Computed values

Within AM05, rhombohedral Ca2PdAl3 (R-3m) is found to have a density of states within about 0.4 eV of the Fermi level of 0.490 states/eV per atom.